Simulation summary

LiRaFeF6 (P312, no. 149) by r2SCAN+U -> CB1–CB2 separation within the CBM spin channel 0.00 eV, effective mass of holes 10 m_e, hole DOS mass mdh 12 m_e, Nv at 300 K 9.9e+20 cm⁻³, energy separation to the next valence band of the same spin 0.00 eV
Li2GdTmF8 (I-4, no. 82) by r²SCAN -> CB1–CB2 separation within the CBM spin channel 0.00 eV, absolute energy difference between the majority- and minority-spin conduction band edges 1.77 eV, effective mass of holes 21 m_e, hole DOS mass mdh 15 m_e, Nv at 300 K 1.5e+21 cm⁻³, energy separation to the next valence band of the same spin 0.04 eV
RbCeRuH6 (F-43m, no. 216) by r²SCAN -> CB1–CB2 separation within the CBM spin channel 0.00 eV, absolute energy difference between the majority- and minority-spin conduction band edges 0.73 eV, effective mass of holes 38 m_e, hole DOS mass mdh 26 m_e, Nv at 300 K 3.4e+21 cm⁻³, energy separation to the next valence band of the same spin 0.41 eV
GdCl4 (C2/m, no. 12) by r2SCAN+rVV10 -> CB1–CB2 separation within the CBM spin channel 0.01 eV, effective mass of holes 13 m_e, in-plane hole effective mass 8.9 m_e, hole DOS mass mdh 14 m_e, Nv at 300 K 1.4e+21 cm⁻³, energy separation to the next valence band of the same spin 0.00 eV
Na2FeF5 (C2/c, no. 15) by r2SCAN+U -> CB1–CB2 separation within the CBM spin channel 0.02 eV, hole DOS mass mdh 30 m_e, Nv at 300 K 4e+21 cm⁻³, energy separation to the next valence band of the same spin 0.79 eV